initially bare α-Al2O3(0001), after adsorbing 5.1 HCl per nm², removal of one surface atom as AlCl3(g), 1.37 nm² cell
functional: RPBE//r²SCAN+rVV10
remark: not checked against measurements; an upper bound
E_removal (easiest site found, any ligands from the surface): 4.47 eV

initially bare Si0.5Ge0.5(100), with buckled dimers (p(2×2)), after adsorbing 3.3 HF per nm², removal of one surface atom as GeH(g), 1.23 nm² cell
functional: HSE06//r²SCAN+rVV10
remark: not checked against measurements; an upper bound; one random arrangement of the alloy
E_removal (easiest site found, any ligands from the surface): 5.71 eV